Simulation summary

At the r²SCAN level, the (133) surface of VW4Mo4 [Fmmm] shows a surface energy per unit area of 3.29 J/m2.
According to r2SCAN+rVV10, the (110) surface plane of ZnAlNOF₆ [Pnma] has a surface energy per unit area of 0.63 J/m2.
At the PBEsol level, the (111) surface plane of Rh₂Te [Fm3̄m] shows a surface energy per unit area of 1.02 J/m2.
At the r²SCAN level, the (010) surface of ZnSi3P2 [Cmc21] shows a surface energy per unit area of 0.78 J/m2.
At the r²SCAN level, the (111) surface of LiAuGe2Cl6 [Pa-3] shows a surface energy per unit area of 0.12 J/m2.
At the r²SCAN level, the (103) surface plane of Sc₂TcNi [P4/mmm] shows a surface energy per unit area of 1.84 J/m2.
At the r²SCAN level, the (114) surface plane of PbCdTe₂ [I4̄2d] shows a surface energy per unit area of 0.25 J/m2.
At the r2SCAN+rVV10 level, the (110) surface of TlSmW2O8 [C2/c] shows a surface energy per unit area of 0.90 J/m2.
At the r²SCAN level, the (110) surface of K6O [I4/mmm] shows a surface energy per unit area of 0.14 J/m2.
At the r²SCAN level, the (001) surface of Hf2Zr2Os2PdPtSb4 [Pmm2] (remark: may be polar) shows a surface energy per unit area of 1.56 J/m2.
According to r²SCAN, the (001) surface of CsBaBi [P4/nmm] has a surface energy per unit area of 0.16 J/m2.
According to r²SCAN, the (201̄) surface plane of Sr₅Ge₂N₆ [C2/m] has a surface energy per unit area of 0.80 J/m2.
According to r²SCAN, the (001) surface plane of Zr₂RhIrGeTe [Pmm2] (remark: may be polar) has a surface energy per unit area of 1.64 J/m2.
According to r²SCAN, the (001) surface plane of Sr₂Pd₉Sb₃ [C2/c] has a surface energy per unit area of 0.99 J/m2.
At the r²SCAN level, the (210) surface of Ag2CdGeS4 [Pna21] shows a surface energy per unit area of 0.28 J/m2.
At the r2SCAN+rVV10 level, the (011̄2) surface plane of NaLa₂BiTeSe [P3̄m1] shows a surface energy per unit area of 0.68 J/m2.